DFT results

atomic C adsorbed on Rh(111) by rev-vdW-DF2 -> d_min(C–Rh), adsorbate C to surface Rh 1.89 Å